Crystal  Case  Theory  Remark  E_ads of the reactant (negative if bound) [eV]  Reaction energy from separated reactants to separated products [eV]  Energy of the adsorbed products relative to the separated reactants [eV]  Energy required to desorb the volatile reaction product [eV]
slab of Si(110) whose top-layer atoms are each capped with one H  etch step (*Si)(*SiH)2SiH + MeOH(g) → (*Si)(*SiH)2Si(OCH3) + H2(g) (MeOH replacing H), supercell cross-section 1.25 nm²  r2SCAN+rVV10  not checked against measurements  -0.23  -0.71  -0.74  0.03